Calculated properties

Compound	Symmetry	Theory	Remark	ΔE relative to the P-3m1 configuration [meV per atom]
AlTaZrC	P-6m2, #187	DFT (PBE)	doubtful	-34.61
AlGaIn2O4	P-31m, #162	DFT (PBE)	-	-3.697
Mo2WN3	P-6m2, #187	DFT (r2SCAN)	doubtful: it includes the strain energy of another functional's geometry	2.347
ZnMg2O3	P63/mmc, #194	r2SCAN+rVV10	doubtful: it includes the strain energy of another functional's geometry	-2.035